MS-PBEl gives Rh3Zn2In (P4/mmm) a calculated E_gap of 0.00 eV. r²SCAN+rVV10 gives W3MoSe4Te4 (Pmm2) a hole conductivity effective mass (directional harmonic mean) of 1.179 m₀. PBEsol predicts that Sr3AsBr3 (Pm-3m) has a C44 of 13.33 GPa, an isotropic Poisson ratio (VRH) of 0.244, a v_L (polycrystal) of 3.830 km/s, a polycrystalline shear wave velocity of 2.230 km/s and an elastic Debye temperature θ_D of 227.8 K. HSE06 gives orthorhombic barium disilicide (+0.8% (010) biaxial strain) a calculated E_gap of 1.41 eV. When unstrained BaSi2 (orthorhombic, BaSi2 type, Pnma) is measured, the band gap is 1.3 eV (300 K, indirect; one of two listed values). r2SCAN gives Ti6PtTe2 (P-62m) a ΔE_f of -0.63 eV per atom. r2SCAN gives Ca2HgSi (Fm-3m) a ΔE_f of -0.53 eV per atom. HSE06 gives MgZn4S5 (R3m) a ΔE_f of -1.09 eV per atom. HSE06 predicts that Sr4La2AlInO2 (I4/mmm) (keeping the Ca4La2AlInO2 lattice) has a density of states N(E) averaged over approximately E_F ± 0.2 eV of 0.157 states/eV per atom. PBEsol gives CsRbV2N4 (F-43m) (-2% uniaxial deformation along [110]) a V/N of 17.4 Å³/atom. BEEF-vdW predicts that Al4NP2Sb (P-4m2) has a V/N of 19.5 Å³/atom. PBEsol gives fcc palladium an electron-phonon mass enhancement parameter λ of 0.340 and an electron mean free path λ (300 K) of 7.550 nm. rVV10 predicts that VTi2Se6 (R-3) (keeping the SnTi2Se6 lattice) has a net magnetization of 0.15 μ_B/atom.